Computed values

[PBEsol] Na3AlP2 [Ibam]: theoretical minimum vertical band gap = 1.568 eV
[r²SCAN] tetragonal V2WSi2 [P4/mbm]: average DOS within approximately ±0.2 eV of the Fermi level = 0.699 states/eV per atom
[r²SCAN] trigonal In2NP [P3m1]: volume per atom = 20.3 Å^3/atom
[HSEsol] La2PdZn [Amm2]: theoretical electronic band gap = 0.00 eV
[PBEsol] Pt5AuIn2 [I4/mmm] (remark: without LO-TO splitting): highest optical phonon frequency at Γ = 188 cm-1
[r²SCAN] tetragonal ordered Hg0.2Mg0.8S [I-4m2]: ΔHf = -1.37 eV/atom
[LDA] cubic ordered Hf0.5Zr0.5Co2 [F-43m]: ΔHf = -0.46 eV/atom
[r²SCAN+SOC] cubic MgLaCu2 [Fm-3m], +1.2% biaxial strain in the (111) plane: volume per atom = 20.4 Å^3/atom
[r²SCAN+D3(BJ)] InGa7Se6S2 [P3m1], at 1 GPa: unit cell dimension a = 3.722 Å, c lattice constant = 31.44 Å, mass per unit volume = 5.022 g/cm³, average nearest-neighbor distance = 2.435 Å, shortest Ga nearest-neighbour distance = 2.366 Å, longest Ga–X distance (X = first-shell neighbor) = 2.594 Å
[r²SCAN] monoclinic Cs4AuCuAs2 [C2/m], -1.5% uniaxial strain along [100]: lowest zone-center optical phonon frequency (negative if imaginary) = 33.41 cm-1, mean electronic dielectric constant ε∞ = 6.317, long-wavelength index of refraction (isotropic average) = 2.513
[MACE-MPA-0 (machine-learned potential)] MnZn2CoSe4 [P-42m], -0.75% uniaxial strain along [001] (remark: doubtful: it relaxed to a cell whose proportions differ from the given one's by over 8%): strain energy = 0.119 meV/atom, longitudinal stress in uniaxial tension (+) or compression (−) = -0.219 GPa
[HSE06] orthorhombic NaAgTe [Cmme]: theoretical minimum vertical band gap = 2.937 eV